Simulation summary

| Formula | Symmetry | System | Method | Remark | Result |
|---|---|---|---|---|---|
| bare AlN(10-10) | - | surface Al atom (bonded to 3 N, and to O of the adsorbate; level with the adsorbate-free surface's top heavy atom; Al-N 1.78 to 1.90 Å, Al-adsorbate O 1.87 Å; one of 2 alike) beside reacted dicobalt hexacarbonyl tert-butylacetylene (rearranged), coverage 0.59 per nm² | r2SCAN ΔSCF on r2SCAN+rVV10 geometries | its lab check passed, but had no case like this; other products may be lower | Al 2p3/2 CLS relative to the substrate component 0.28 eV; initial-state term of ΔEB(Al 2p3/2) relative to the substrate line 0.15 eV; final-state relaxation term in BE(Al 2p3/2) − BE(substrate Al 2p3/2) 0.13 eV |
| OH-terminated amorphous Al₂O₃ (7.2 OH nm⁻²) | - | N atom (in a molecule with no bond to the surface; bonded to 3 Si) of intact adsorbed trisilylamine, coverage 0.90 × 10¹⁴ cm⁻² | PBEsol ΔSCF on r2SCAN+rVV10 geometries | not checked against measurements; one small patch, and a learned potential made the glass; the surface is metastable, as it has a lower form | ΔBE(N 1s) vs. gas-phase SiH₃(NSi₂H₆) (reference N bonded to 3 Si) -1.33 eV |
| α-cristobalite SiO₂(101) surface with 4.9 single silanol groups per nm² | - | band of the symmetric W-F stretch of F bonded to W (one mode per cell) at the reacting site after the step O-SiMe3* + WF6 → O-WF5* + SiMe3F (earlier: SiMe3(NMe2) binds at O-H and loses NMe2 as HNMe2), 1.6 nm² supercell | PBEsol | not checked against measurements; the product may have lower forms; less sure, as it couples to atoms that were held; rough, from few k-points | per-cell infrared absorption intensity summed over x and y in the surface plane 42 km/mol |
| reaction AlH3(N(CH3)3)* → AlH3* + N(CH3)3* on Al-terminated RuAl(100) precovered with 5.6 Cl per nm² | - | 1.07 nm² surface supercell | harmonic transition-state theory on optB88-vdW//rev-vdW-DF2 | the same calculation in rev-vdW-DF2 missed its lab check on clean surfaces' barriers; the search may have missed a lower arrangement of the layer; no saddle, and the path may rise further; may be too fast, as any rise to the separated fragments isn't counted | log10 of the rate constant of the forward reaction in s⁻¹ at 200 °C 0.0; log10 of the rate constant of the forward reaction in s⁻¹ at 300 °C 2.5; log10 of the rate constant of the forward reaction in s⁻¹ at 400 °C 4.3; log10 of the unblocked reaction probability per gas-surface encounter at 300 °C (no blocking by the layer) 0.0 |
| hydroxylated m-ZrO₂(1̄11) slab with 4.5 bridge-bonded OH per nm² of surface | - | N atom (in C10H31N5Ta; bonded to H, 2 C and Ta; donating an H bond to O) of reacted Ta(NMe2)5 (turned into C10H31N5Ta (with H from the slab, on O)), coverage 0.75 × 10¹⁴ cm⁻² | PBEsol ΔSCF on r2SCAN+rVV10 geometries | not checked against measurements; other products may be lower | shift of the N 1s binding energy relative to N bonded to 2 C and Ta in gaseous Ta(NMe2)5, mean over 5 alike atoms 1.20 eV |
| CH₃CH₂CHC* → CH₃CHCHC* + H* on Al/Cu-terminated η2-CuAl(001) (axes b < c < a) | - | - | optB88-vdW//rev-vdW-DF2 | not checked against measurements | ΔE_rxn (species adsorbed separately) 0.13 eV |
| amorphous Ga-Zn-O with Ga:Zn = 1:1 | - | Ga atom (with a share of the trapped electrons; neighbours O at 1.83, 1.90 and 1.91 Å; nearest metal Ga at 2.43 Å; 1.72 Å from the defect) at an O vacancy (charge 0; the missing O was bonded to 2 Ga and 1 Zn; nearest metals Ga at 1.2 Å, Ga at 1.7 Å, Zn at 2.7 Å, Ga at 3.1 Å and Zn at 3.3 Å) | LAK ΔSCF on r2SCAN geometries | not checked against measurements; a learned potential made the glass | XPS chemical shift ΔEb of the Ga 2p level relative to its mean in the defect-free film -0.33 eV |
| amorphous In-Zn oxide (In:Zn = 1:1) | - | O atom (bonded to 3 In and 1 Zn; 3.10 Å from the defect) at an O vacancy (charge +2; the missing O was bonded to 2 In and 2 Zn; nearest metals Zn at 2.4 Å, In at 2.5 Å, Zn at 2.7 Å, In at 2.8 Å and Zn at 2.9 Å) | LAK on r2SCAN geometries | such values missed their lab check; a learned potential made the glass | nuclear quadrupole coupling constant C_Q of ¹⁷O -3.07 MHz |
| Cl substituted for Si at the coincidence interface of tetragonal MoSi₂(110) and the TiN(001) surface | - | area per solute 1.06 nm², supercell with 6:12 surface cells, rotation angle 1.7°, in-plane strains in TiN of 2.7% and -3.8% | PBEsol | the same calculation in r2SCAN missed its lab check; an idealized interface, with no sites tried inside the TiN | free-surface minus interface segregation energy per solute atom (Rice-Wang, negative = embrittling), with the solute on the MoSi₂ fracture surface -1.97 eV |
| a-InGaZnO₄ (low density, 4.75 g/cc) | - | O atom (of a hydroxyl; neighbours Zn at 2.12 Å (which has 4 O), Zn at 2.13 Å (4 O), In at 2.21 Å (6 O); H at 0.996 Å; 1.0 Å from the defect) at interstitial H (charge +1; as a hydroxyl; nearest metals Zn at 2.5 Å, In at 2.6 Å, Zn at 2.6 Å, In at 2.8 Å and In at 3.0 Å), broadening of 1 eV, energy axis shifted so the ZnO peak matches experiment | r2SCAN with a full core hole | not checked against measurements; a learned potential made the glass | maximum cross-section σ_max of the 1st of 3 O K-edge absorption peaks 0.58 Mb; cross section at the 2nd of 3 maxima in the O K-edge NEXAFS 1.42 Mb; O K-edge XAS peak height (absolute cross section, 3rd of 3 peaks) 0.79 Mb |
| non-crystalline In–Ga–Zn oxide with [In]:[Ga]:[Zn] = 3:2:1 | - | In atom (with a share of the trapped electrons; neighbours O at 2.27, 2.29, 2.31 and 2.42 Å; nearest metal Ga at 2.85 Å; 1.67 Å from the defect) at an O vacancy holding one H (charge -1; as H on metal; the missing O was bonded to 1 In, 1 Ga and 1 Zn; nearest metals In at 1.7 Å, Ga at 1.8 Å, Ga at 2.7 Å, Ga at 3.1 Å and In at 3.7 Å) | LAK on r2SCAN geometries | such values missed their lab check, which had only other elements; a learned potential made the glass; metals trap two of the electrons, and in HSE06 such forms are almost never as stable as charge +1; includes a lasting rearrangement of the glass | indium-115 quadrupolar coupling C_Q -251 MHz; EFG asymmetry parameter η 0.23 |
| HfO₂ | Pca2₁, No. 29 | Y-Y pair (Y_Hf–Y_Hf), charge -1, spin 1/2, about C1 symmetry, nucleus: Hf with 7 O at 2.05 to 2.21 Å, 2.15 Å from the atom with the most spin | HSE06 | this charge is never the stable one; the electron may be partly the host's own | Voronoi spin population of the atom -0.018 electrons; net s-electron spin within the atom's projector augmented-wave sphere -0.001 electrons; spin-up minus spin-down p occupation in the atom's PAW sphere -0.001 electrons; d-orbital spin population in the atom's PAW sphere -0.018 electrons |
| GaN(0001)-(2×2):H with N adatoms | - | reaction SiH2Cl2(g) + H* → SiH2Cl* + HCl(g) (exchange with a surface group; the molecule's Cl atom bonds to the surface group's H atom, and the rest of the molecule stays on the surface) at a surface N adatom, surface cell area 1.05 nm² | r2SCAN+rVV10 | the saddle covers only a later part of the step; the saddle may be that of another motion | Bader atomic charge Q(N) of the reacting atom in the transition-state structure -1.95 e; Bader atomic charge Q(H) of the reacting atom in the transition-state structure 0.34 e; Bader atomic charge Q(Si) of the reacting atom in the transition-state structure 2.91 e; Bader atomic charge Q(Cl) of the reacting atom in the transition-state structure -0.37 e |
| the reaction Ir(acac)3* → Ir(CH3C(O)CHC(CH2)O)(acac)2* + H* on Ir(100) | - | acac: acetylacetonate | optB88-vdW//rev-vdW-DF2 | this method puts whole depositions too far uphill | ΔE_rxn (species adsorbed separately) -1.50 eV |
| amorphous Ga-Zn-O with Ga:Zn = 1:5 | - | Zn atom (bonded to 5 O; 2.60 Å from the defect) at interstitial H (charge -1; as a hydroxyl; nearest metals Ga at 2.4 Å, Zn at 2.6 Å, Zn at 2.7 Å, Zn at 2.8 Å and Zn at 2.8 Å) | LAK on r2SCAN geometries | such values missed their lab check; a learned potential made the glass; metals trap two of the electrons, and in HSE06 such forms are almost never as stable as charge +1; includes a lasting rearrangement of the glass | ⁶⁷Zn NMR quadrupolar coupling parameter C_Q -18.4 MHz |
| HfZrO4 | Pc | Al on Hf's site next to La on Zr's site, polar orthorhombic phase, Hf and Zr in alternate (001) planes, charge -1, spin 1/2, about C1 symmetry, nucleus: Zr with 7 O at 2.06 to 2.28 Å, 2.14 Å from the atom with the most spin | DD-PBE0 on HSE06 geometries | this charge is never the stable one; the isotropic part is numerically unsure by about 3 MHz; the isotropic part lacks core polarization | ⁹¹Zr isotropic hyperfine coupling constant 12.5 MHz |